Crystal & Space group & Functional & Result \\
\hline
ScPtAl & Pnma & the Boltzmann equation for a metal (on r²SCAN's electron-phonon coupling, with PBEsol's spin-orbit correction) & mean free path of electrons at 300 K in r2SCAN, with any correction for spin-orbit coupling 6.5 nm; phonon-limited resistivity at 300 K in r2SCAN, with any correction for spin-orbit coupling 34.42 μΩ cm; resistivity at 300 K of a square wire 8 nm wide in r2SCAN, with any correction for spin-orbit coupling 40.5 μΩ cm; Drude lifetime of the electrons at 300 K 12.6 fs; ratio of the highest to the lowest resistivity by direction in r2SCAN, with any correction for spin-orbit coupling 2.90; phonon-limited resistivity at 300 K along the best direction in r2SCAN, with any correction for spin-orbit coupling 26.77 μΩ cm \\
Ta4N5 & I4/m, tetragonal & the Boltzmann equation for a metal (on r²SCAN's electron-phonon coupling, with PBEsol's spin-orbit correction) & mean free path of electrons at 300 K in r2SCAN, with any correction for spin-orbit coupling 3.0 nm; phonon-limited resistivity at 300 K in r2SCAN, with any correction for spin-orbit coupling 80.07 μΩ cm; resistivity at 300 K of a square wire 8 nm wide in r2SCAN, with any correction for spin-orbit coupling 54.4 μΩ cm; Drude lifetime of the electrons at 300 K in r2SCAN, with any correction for spin-orbit coupling 2.2 fs; ratio of the highest to the lowest resistivity by direction 2.43; phonon-limited resistivity at 300 K along the best direction 48.69 μΩ cm \\
RbAu4In6 & P-6m2, hexagonal & the Boltzmann equation for a metal (on r²SCAN's electron-phonon coupling, with PBEsol's spin-orbit correction) & mean free path of electrons at 300 K in r2SCAN, with any correction for spin-orbit coupling 9.6 nm; phonon-limited resistivity at 300 K in r2SCAN, with any correction for spin-orbit coupling 20.18 μΩ cm; resistivity at 300 K of a square wire 8 nm wide in r2SCAN, with any correction for spin-orbit coupling 24.7 μΩ cm; Drude lifetime of the electrons at 300 K in r2SCAN, with any correction for spin-orbit coupling 10.0 fs; ratio of the highest to the lowest resistivity by direction 2.06; phonon-limited resistivity at 300 K along the best direction 13.25 μΩ cm \\
LiMgPdSn & F-43m, cubic & the Boltzmann equation for a metal (on r²SCAN's electron-phonon coupling, with PBEsol's spin-orbit correction) & mean free path of electrons at 300 K in r2SCAN, with any correction for spin-orbit coupling 14.8 nm; phonon-limited resistivity at 300 K 8.62 μΩ cm; resistivity at 300 K of a square wire 8 nm wide in r2SCAN, with any correction for spin-orbit coupling 21.6 μΩ cm; Drude lifetime of the electrons at 300 K in r2SCAN, with any correction for spin-orbit coupling 13.6 fs; ratio of the highest to the lowest resistivity by direction in r2SCAN, with any correction for spin-orbit coupling 1.00; phonon-limited resistivity at 300 K along the best direction in r2SCAN, with any correction for spin-orbit coupling 8.62 μΩ cm \\
Th3Cu2Ge4 & C2/m, monoclinic & the Boltzmann equation for a metal (on r²SCAN's electron-phonon coupling, with PBEsol's spin-orbit correction) & mean free path of electrons at 300 K in r2SCAN, with any correction for spin-orbit coupling 10.0 nm; phonon-limited resistivity at 300 K in r2SCAN, with any correction for spin-orbit coupling 63.33 μΩ cm; resistivity at 300 K of a square wire 8 nm wide in r2SCAN, with any correction for spin-orbit coupling 104.3 μΩ cm; Drude lifetime of the electrons at 300 K 25.4 fs; ratio of the highest to the lowest resistivity by direction in r2SCAN, with any correction for spin-orbit coupling 1.60; phonon-limited resistivity at 300 K along the best direction in r2SCAN, with any correction for spin-orbit coupling 51.01 μΩ cm \\
Ta3Te2 & I4/mmm & the Boltzmann equation for a metal (on r²SCAN's electron-phonon coupling, with PBEsol's spin-orbit correction) & mean free path of electrons at 300 K in r2SCAN, with any correction for spin-orbit coupling 4.4 nm; phonon-limited resistivity at 300 K 44.39 μΩ cm; resistivity at 300 K of a square wire 8 nm wide in r2SCAN, with any correction for spin-orbit coupling 39.4 μΩ cm; Drude lifetime of the electrons at 300 K in r2SCAN, with any correction for spin-orbit coupling 7.2 fs; ratio of the highest to the lowest resistivity by direction in r2SCAN, with any correction for spin-orbit coupling 10.47; phonon-limited resistivity at 300 K along the best direction in r2SCAN, with any correction for spin-orbit coupling 31.01 μΩ cm \\
Sc2ZnGa5 & Pbam, orthorhombic & phonons alone in r²SCAN, at 300 K & mean free path of electrons at 300 K in r2SCAN, with any correction for spin-orbit coupling 12.8 nm; phonon-limited resistivity at 300 K in r2SCAN, with any correction for spin-orbit coupling 11.56 μΩ cm \\
Zr4C3N & R-3m, rhombohedral & phonons alone in r²SCAN, at 300 K & mean free path of electrons at 300 K in r2SCAN, with any correction for spin-orbit coupling 16.3 nm; phonon-limited resistivity at 300 K 14.06 μΩ cm \\